| compound | symmetry | system | method | remark | result |
|---|---|---|---|---|---|
| InGaZnO4 (indium gallium zinc oxide) | P2/m | missing indium atom, cation-ordered structure, lowest-energy configuration for each charge state | HSE06 | not checked against measurements | minimum principal component of the elastic dipole tensor, charge state -3, Fermi level at the valence band maximum (positive for expansion) -0.6 eV; intermediate principal value of the elastic dipole tensor (positive = expansive) for charge state -3, Fermi level at the VBM 3.0 eV; largest eigenvalue of the defect force-dipole tensor at charge -3, with the Fermi level at the valence band edge (positive when the defect expands the lattice) 5.1 eV |
| TaF5 adsorbed on amorphous SiO2 with 4.1 OH per nm² | - | coverage 0.69 per nm², intact | rev-vdW-DF2//r2SCAN+rVV10 | the same calculation in r2SCAN+rVV10 missed its lab check; one small patch, and a learned potential made the glass; counts from the monomer, though the vapour can be largely dimers; the surface is metastable, as it has a lower form | E_ads (negative for stable adsorption) -1.18 eV |